Calculated properties

We ran r2SCAN meta-GGA on Eu2DyNbO6 (I4/m) and found that its c-axis hole mass mh,c is 39 m_e.
We ran r2SCAN meta-GGA on Ag₂(NO₃)Cl (Pnma) and found that its magnitude of the Cl quadrupole coupling constant is 5.99 MHz and its highest zero-field quadrupole resonance frequency of the Cl nuclei is 3.04 MHz.
We ran r2SCAN meta-GGA on TmMo6Se8 (R-3) and found that its ρλ along the worst axis is 105 ×10⁻¹⁶ Ω m².
We ran r2SCAN meta-GGA on Ba2SrTaO6 (P21/c) and found that its saturation magnetic polarisation Js is 0.071 T and its degree of spin polarisation at the Fermi energy is -100 %.
We ran r2SCAN meta-GGA on Hf₄GeN₂ (Cmcm) and found that its plasma frequency ωp is 3.12 eV, its Fermi velocity vF (rms) is 3.85 ×10⁵ m/s, its resistivity–mean free path product (ρλ) is 21.3 ×10⁻¹⁶ Ω m², its lowest plasma frequency ωp is 2.48 eV, its maximum Drude plasma frequency is 3.86 eV and its ρ × λ (best axis) is 14.7 ×10⁻¹⁶ Ω m².
When LiTl (Pm-3m) is calculated with r2SCAN meta-GGA, the ε1 at 633 nm is -25 and the absorptive part ε2 of the complex permittivity for 633 nm light is 4.3.
When Rb₂UCl₆ (C2/m) is calculated with r2SCAN+U, the width of the fully spin-polarized energy window below the VBM is 1.64 eV and the E_CBM(opposite spin) − E_CBM is 0.92 eV.
We ran r2SCAN+U shifted to the HSE06 gap on Cr₂Ti₃Sb(PO₄)₆ (P1) and found that its computed E_onset − Eg is 0.00 eV, its direct absorption onset at α = 10 μm⁻¹ is 4.61 eV, its direct absorption coefficient at 589 nm is 0.00 per μm and its ideal PCE at 0.5 μm absorber thickness (direct transitions only) is 14.9 %.
We ran r2SCAN meta-GGA on Fe2NiCu (Pmmm) and found that its spectral extent of optical hyperbolicity is 0.00 eV and its mean imaginary part of the interband dielectric function from 800 to 2500 nm is 22.
We ran r2SCAN+U on BaMnTcO6 (P312) and found that its NN Mn–O separation is 1.90 angstrom, its NN Tc–O separation is 1.91 angstrom and its NN Ba–O separation is 2.70 angstrom.
When Ni₉InSn₂ (P4/mmm) is calculated with r2SCAN meta-GGA, the 11 component of the elastic stiffness tensor in Voigt notation is 260 GPa, the 12 component of the elastic stiffness tensor in Voigt notation is 137 GPa, the 13 component of the elastic stiffness tensor in Voigt notation is 144 GPa, the 33 component of the elastic stiffness tensor in Voigt notation is 258 GPa, the 44 component of the elastic stiffness tensor in Voigt notation is 107 GPa and the 66 component of the elastic stiffness tensor in Voigt notation is 108 GPa.
We ran r2SCAN shifted to the HSE06 gap on La2O2Se (I4/mmm) and found that its refractive index n (λ → ∞) is 2.30, its high-frequency dielectric constant ε∞ is 5.30, its n at 589 nm is 2.40, its birefringence Δn at long wavelengths is 0.101, its birefringence value (Δn) at λ = 589 nm is 0.130 and its Abbe no. is 17.
When Sc₂CrFe₅B₂ (P42₁2) is calculated with r2SCAN meta-GGA, the mean atomic volume is 12.1 Å^3/atom.
We ran r2SCAN meta-GGA on Co3CrN4 (I-42m) and found that its imaginary part of the interband dielectric function at 0.5 eV is 88, its imaginary part of the interband dielectric function at 0.75 eV is 63, its imaginary part of the interband dielectric function at 1 eV is 42, its imaginary part of the interband dielectric function at 1.25 eV is 32, its imaginary part of the interband dielectric function at 1.5 eV is 25 and its imaginary part of the interband dielectric function at 2 eV is 20.
When Gd₄C₂Cl₃ (Pnma) is calculated with r2SCAN meta-GGA, the mean atomic volume is 21.7 Å^3/atom.
We ran r2SCAN+rVV10 on Am(SO₄)₂·4H₂O (Fddd) and found that its width of the fully spin-polarized energy window below the VBM is 0.23 eV and its E_CBM(opposite spin) − E_CBM is 2.05 eV.
When huntite CaMg₃(CO₃)₄ is calculated with r2SCAN meta-GGA, the 11 component of the elastic stiffness tensor in Voigt notation is 231 GPa, the 12 component of the elastic stiffness tensor in Voigt notation is 99.0 GPa, the 13 component of the elastic stiffness tensor in Voigt notation is 60.4 GPa, the 33 component of the elastic stiffness tensor in Voigt notation is 136 GPa, the 44 component of the elastic stiffness tensor in Voigt notation is 38.3 GPa and the 14 component of the elastic stiffness tensor in Voigt notation is 23.3 GPa.
When PbAl₂O₄ (Ama2) is calculated with r2SCAN meta-GGA, the 11 component of the elastic stiffness tensor in Voigt notation is 143 GPa, the 12 component of the elastic stiffness tensor in Voigt notation is 48.6 GPa, the 13 component of the elastic stiffness tensor in Voigt notation is 38.7 GPa, the 22 component of the elastic stiffness tensor in Voigt notation is 130 GPa, the 23 component of the elastic stiffness tensor in Voigt notation is 39.8 GPa and the 33 component of the elastic stiffness tensor in Voigt notation is 143 GPa.
When ZnIn2Te2Se2 (P1) is calculated with HSE06 hybrid DFT, the computed band gap is 1.62 eV.
When Ti₃Co₂Sn₃ (P-62m) is calculated with r2SCAN meta-GGA, the shear modulus G is 67.3 GPa, the Young's modulus (Y) is 170 GPa, the Poisson's ratio is 0.26, the density is 7.57 g/cc, the bulk modulus (K) is 118 GPa and the AU is 0.11.
When Y₈InSb₃Te₄ (R-3m) is calculated with r2SCAN+rVV10, the 5p orbital population per Te atom (occupied states) is 4.6 and the mean energy of the filled tellurium 5p states measured from the Fermi level is -4.22 eV.
We ran r2SCAN + spin-orbit coupling on Cs₂(OH)At (P2₁/m) and found that its VB spin splitting is 0.00 meV, its valence-band spin-splitting strength αv is 0.00 eV Å, its spin-splitting energy ΔE (CB) is 0.00 meV and its conduction-band spin-splitting constant α is 0.00 eV Å.
We ran r2SCAN meta-GGA on YAcCu₂Ge₂ (P-3m1) and found that its electronic DOS at the Fermi energy is 0.24 per eV per atom.
When SrHfCu10 (Pmmm) is calculated with r2SCAN meta-GGA, the E_form is -0.03 eV per atom.